Simulation summary

[DFT-LDA] cubic CaYRh2 (Fm-3m): atomic volume = 18.4 Å3/atom